| formula | symmetry | case | method | remark | result |
|---|---|---|---|---|---|
| Pd1 Se2 Zr6 | - | (10-10) film, approximately 13 Å thick, indexed in the ordered unit cell, with Ti on the outermost Zr sites | DFT-PBEsol | - | total magnetic moment per atom 0.2 μB per atom |
| tetragonal Ge4 Pt1 Sr2 Zn3 | P$\bar{4}$m2, tetragonal | - | DFT-r2SCAN | - | electronic density of states near the Fermi level (within about 0.4 eV) 0.336 states/eV per atom |
| orthorhombic Al3 Ti3 Zr2 | F222, orthorhombic | - | DFT-r2SCAN | - | average distance between Zr and its 12 nearest neighbours 2.949 Å |
| tetragonal Hg1 Mg1 Te4 Zn2 | I$\bar{4}$, tetragonal | Li substituting for Zn (site 1 of 2), 1 out of 8 | DFT-PBEsol | doubtful | ΔE$_{sub}$ -0.1 eV |